compound; theory; work of separation [J/m²]; shortest distance across [Å]; interface dipole [eV]
tetragonal NbBO4 (100) grown on tetragonal CuGaSe2 (101); r2SCAN+rVV10; 0.409; 1.96; -0.0117